NaSb3O4Cl2 (No. 38) / AMSET without the carriers' screening of phonons (r²SCAN's bands fitted to HSE06's, with spin-orbit coupling) / share of polar phonons in the pure crystal's scattering of electrons at 600 K 95 % / ratio of the best axis's peak power factor with electrons at 600 K by AMSET to the worst axis's at that doping 357.8 / peak power factor with electrons at 600 K by AMSET along the best axis 4.6 μW/(cm K²) / conductivity with 10¹⁹ electrons per cm³ at 600 K by AMSET 9 S/cm / mobility with 10¹⁹ electrons per cm³ at 600 K by AMSET 5 cm²/(V s)
Tl2Cu2SnS4 (Ibam) / AMSET without the carriers' screening of phonons (r²SCAN's bands fitted to HSE06's, with spin-orbit coupling) / share of polar phonons in the pure crystal's scattering of electrons at 600 K 99 % / ratio of the best axis's peak power factor with electrons at 600 K by AMSET to the worst axis's at that doping 3.5 / peak power factor with electrons at 600 K by AMSET along the best axis 3.9 μW/(cm K²) / conductivity with 10¹⁹ electrons per cm³ at 600 K by AMSET 18 S/cm / mobility with 10¹⁹ electrons per cm³ at 600 K by AMSET 12 cm²/(V s)
wurtzite GaN (P63mc) / AMSET without the carriers' screening of phonons (r²SCAN's bands fitted to HSE06's, with spin-orbit coupling) / share of polar phonons in the pure crystal's scattering of electrons at 600 K 94 % / ratio of the best axis's peak power factor with electrons at 600 K by AMSET to the worst axis's at that doping 1.1 / peak power factor with electrons at 600 K by AMSET along the best axis 4.2 μW/(cm K²) / conductivity with 10¹⁹ electrons per cm³ at 600 K by AMSET 143 S/cm / mobility with 10¹⁹ electrons per cm³ at 600 K by AMSET 89 cm²/(V s)
Al2Te2Se (No. 44) / AMSET without the carriers' screening of phonons (r²SCAN's bands fitted to HSE06's, with spin-orbit coupling) / share of polar phonons in the pure crystal's scattering of electrons at 600 K 88 % / ratio of the best axis's peak power factor with electrons at 600 K by AMSET to the worst axis's at that doping 1.6 / peak power factor with electrons at 600 K by AMSET along the best axis 39.0 μW/(cm K²) / conductivity with 10¹⁹ electrons per cm³ at 600 K by AMSET 38 S/cm / mobility with 10¹⁹ electrons per cm³ at 600 K by AMSET 24 cm²/(V s)
ordered CdTe0.2S0.8 (No. 119) / AMSET without the carriers' screening of phonons (r²SCAN's bands fitted to HSE06's, with spin-orbit coupling) / share of polar phonons in the pure crystal's scattering of electrons at 600 K 97 % / ratio of the best axis's peak power factor with electrons at 600 K by AMSET to the worst axis's at that doping 1.1 / peak power factor with electrons at 600 K by AMSET along the best axis 3.6 μW/(cm K²) / conductivity with 10¹⁹ electrons per cm³ at 600 K by AMSET 126 S/cm / mobility with 10¹⁹ electrons per cm³ at 600 K by AMSET 79 cm²/(V s)
Mg2CdZn2S5 (No. 119) / AMSET without the carriers' screening of phonons (r²SCAN's bands fitted to HSE06's, with spin-orbit coupling) / share of polar phonons in the pure crystal's scattering of electrons at 600 K 95 % / ratio of the best axis's peak power factor with electrons at 600 K by AMSET to the worst axis's at that doping 1.1 / peak power factor with electrons at 600 K by AMSET along the best axis 3.0 μW/(cm K²) / conductivity with 10¹⁹ electrons per cm³ at 600 K by AMSET 63 S/cm / mobility with 10¹⁹ electrons per cm³ at 600 K by AMSET 40 cm²/(V s)
half-Heusler TiPdSn / AMSET without the carriers' screening of phonons (r²SCAN's bands fitted to HSE06's, with spin-orbit coupling) / share of polar phonons in the pure crystal's scattering of electrons at 600 K 96 % / ratio of the best axis's peak power factor with electrons at 600 K by AMSET to the worst axis's at that doping 1.0 / peak power factor with electrons at 600 K by AMSET along the best axis 67.7 μW/(cm K²) / conductivity with 10¹⁹ electrons per cm³ at 600 K by AMSET 78 S/cm / mobility with 10¹⁹ electrons per cm³ at 600 K by AMSET 48 cm²/(V s)
Rb2CuTaTe4 (Fddd) / AMSET without the carriers' screening of phonons (r²SCAN's bands fitted to HSE06's, with spin-orbit coupling) / share of polar phonons in the pure crystal's scattering of electrons at 600 K 99 % / ratio of the best axis's peak power factor with electrons at 600 K by AMSET to the worst axis's at that doping 26.9 / peak power factor with electrons at 600 K by AMSET along the best axis 5.1 μW/(cm K²) / conductivity with 10¹⁹ electrons per cm³ at 600 K by AMSET 3 S/cm / mobility with 10¹⁹ electrons per cm³ at 600 K by AMSET 2 cm²/(V s)
BaMg2P2 (P-3m1) / AMSET without the carriers' screening of phonons (r²SCAN's bands fitted to HSE06's, with spin-orbit coupling) / share of polar phonons in the pure crystal's scattering of electrons at 600 K 96 % / ratio of the best axis's peak power factor with electrons at 600 K by AMSET to the worst axis's at that doping 11.0 / peak power factor with electrons at 600 K by AMSET along the best axis 23.0 μW/(cm K²) / conductivity with 10¹⁹ electrons per cm³ at 600 K by AMSET 32 S/cm / mobility with 10¹⁹ electrons per cm³ at 600 K by AMSET 20 cm²/(V s)
Sr2CaP2 (Cmc21) / AMSET without the carriers' screening of phonons (r²SCAN's bands fitted to HSE06's, with spin-orbit coupling) / share of polar phonons in the pure crystal's scattering of electrons at 600 K 97 % / ratio of the best axis's peak power factor with electrons at 600 K by AMSET to the worst axis's at that doping 16.4 / peak power factor with electrons at 600 K by AMSET along the best axis 5.7 μW/(cm K²) / conductivity with 10¹⁹ electrons per cm³ at 600 K by AMSET 22 S/cm / mobility with 10¹⁹ electrons per cm³ at 600 K by AMSET 14 cm²/(V s)
AgCd2GaSe2S2 (No. 8) / AMSET without the carriers' screening of phonons (r²SCAN's bands fitted to HSE06's, with spin-orbit coupling) / share of polar phonons in the pure crystal's scattering of electrons at 600 K 95 % / ratio of the best axis's peak power factor with electrons at 600 K by AMSET to the worst axis's at that doping 1.8 / peak power factor with electrons at 600 K by AMSET along the best axis 5.0 μW/(cm K²) / conductivity with 10¹⁹ electrons per cm³ at 600 K by AMSET 104 S/cm / mobility with 10¹⁹ electrons per cm³ at 600 K by AMSET 65 cm²/(V s)
BaLaCuS3 (No. 62) / AMSET without the carriers' screening of phonons (r²SCAN's bands fitted to HSE06's, with spin-orbit coupling) / share of polar phonons in the pure crystal's scattering of electrons at 600 K 99 % / ratio of the best axis's peak power factor with electrons at 600 K by AMSET to the worst axis's at that doping 2.1 / peak power factor with electrons at 600 K by AMSET along the best axis 5.0 μW/(cm K²) / conductivity with 10¹⁹ electrons per cm³ at 600 K by AMSET 11 S/cm / mobility with 10¹⁹ electrons per cm³ at 600 K by AMSET 7 cm²/(V s)